Computed values

Task: estimate the TASK result for hexagonal ScPO4 in No. 180 (same cell size and shape as AlPO4).
Answer: orientationally averaged effective hole mass (harmonic average) 3.001 m₀